zinc blende gallium arsenide, Sn substituting for As, charge 0, spin 1/2, about C1 symmetry, nucleus: As with 4 Ga at 2.45 to 2.48 Å, 3.98 Å from the atom with the most spin by PBEsol on HSE06 geometries (remark: probably depends on the cell's size; sensitive to the k-mesh; the isotropic part lacks core polarization; in a test radical the isotropic part was over 25% off the all-electron value) -> ⁷⁵As isotropic hfcc 13.7 MHz, ⁷⁵As anisotropic hyperfine constant b (A∥ = a + 2b) 16.7 MHz